| Crystal | Symmetry | System | Theory | Remark | Conduction-band effective mass [m_e] | experimental value |
|---|---|---|---|---|---|---|
| KCdFBrCl | Cm | - | r²SCAN | - | 0.45 | - |
| LaYSi2O7 | C2/c | C2 order with 33% unlike pairs | r²SCAN | - | 0.59 | - |
| Ge3Cl4Br2 | P-3m1 | on the lattice of Sn3Cl4Br2 | r²SCAN+rVV10 | - | 0.66 | - |
| ZnHgV2O7 | C2 | C2-type order, 33% pairs of dissimilar atoms | MVS | doubtful | 1.76 | - |
| C56H62Sn2 | P-1 | - | rVV10 | doubtful | 1.37 | - |
| NaAgTlPO4 | I-4 | lattice fixed to that of KNaTlPO4 | HLE17 | - | 0.80 | - |
| LiZrIrSi | F-43m | - | GGA-PBEsol | - | 0.44 | - |
| AsCl3 | P2_1/c | 8 GPa | HSE06+D3(BJ) | - | 1.20 | - |
| Ga2Te3 | I4_1md | - | GGA-PBEsol | - | 0.33 | Ga2Te3 (α, cubic, F-43m): electron mass 0.39 m_e |
| KCNTe | Pbcm | - | GGA-PBEsol | - | 0.77 | - |
| Ba3GeSe4 | P4/mmm | - | GGA-PBEsol | - | 0.22 | - |
| LiCdBN2 | I-4m2 | - | HSEsol | - | 0.47 | - |
| SrTiO3 | Amm2 | lattice fixed to that of BaTiO3 | r²SCAN | - | 0.85 | SrTiO3 (phase not stated): electron mass 5 m_e (1.4e+20 carriers per cm³, 0.3 to 4 K, density-of-states, all ellipsoids, n-type, electronic heat capacity) |
| SnSeO | P3_1 | -1% (0001) biaxial strain | GGA-PBEsol | - | 0.23 | - |
| In2GeF4 | I4/mmm | - | DFT-LDA | - | 0.23 | - |
| PbTaNbO6 | P-1 | P-1 order with 67% unlike pairs | r²SCAN | - | 1.06 | - |
| Mg4Zn3O7 | R3m | - | GGA-PBEsol | - | 0.32 | - |
| C9H5N | P-1 | +0.75% (001) biaxial strain | rVV10 | - | 2.02 | - |
| PdTe2Br6 | P-1 | - | rVV10 | - | 0.71 | - |
| AgAlSiSe4 | I-4 | - | r²SCAN | - | 0.23 | - |
| Cd2ZnS2Se | P3m1 | - | DFT-LDA | - | 0.10 | - |
| post-perovskite CaPtO3 | - | shear strain of +1.5% between the [100] and [010] directions | r²SCAN | doubtful: the differences between the cells may be largely numerical noise or rounding | 1.08 | - |
| BaBiSe2F | P4/nmm | - | GLLB-SC | - | 0.18 | - |
| C2Cl6Zn | P2_1/c | 2 GPa | optPBE-vdW | - | 1.30 | - |
| C5H13Cl3N2Mg | P2_1 | - | optB88-vdW | - | 1.08 | - |
| Hf4ZrS10 | C2/m | shear strain of +1.5% between the [010] and [001] directions | DFT-LDA | doubtful | 0.58 | - |
| Y2Pd2O5 | P4_2/m | - | r²SCAN | - | 1.47 | - |
| BaCaNH | P6_3mc | - | r²SCAN | - | 2.90 | - |
| Cu2ZnCdGa2S6 | P1 | -2.4% (001) biaxial strain | r²SCAN | - | 0.17 | - |
| C7H5NS5 | P-1 | -1.5% axial strain in the [100] direction | r²SCAN+D3(BJ) | - | 1.68 | - |
| ZnS | P6_3mc | +2.4% strain along [11-20], no Poisson relaxation | r²SCAN | - | 0.19 | unstrained ZnS (phase not stated): electron mass 0.28 m_e (at Γ) |
| In2Al5P7 | R3m | lattice fixed to that of Ga2Al5P7 | GGA-PBEsol | - | 0.34 | - |